Simulation summary

We ran r²SCAN with HSE06 band edges on an yttrium-on-gallium antisite defect in YGG (yttrium gallium garnet) (position 16a, x/a = 0, y/b = 0, z/c = 0) and found that its emission width at 300 K (electron capture at charge +1) is 0.70 eV.

We ran r²SCAN with HSE06 band edges on a sulfur-for-chlorine substitution in Sr2CN2Cl2 (C2/m) and found that its emission width at 300 K (electron capture at charge 0) is 0.55 eV.

We ran r²SCAN with HSE06 band edges on a dysprosium-for-copper substitution in Ga2Cu2SeS3 (C2) (remark: further charges may be stable) and found that its emission width at 300 K (hole capture at charge 0) is 0.39 eV.

When V on Li's site in Na2Li(NH2)3 (P42/m) is calculated with r²SCAN with HSE06 band edges (remark: further charges may be stable), the emission width at 300 K (hole capture at charge +1) is 0.73 eV.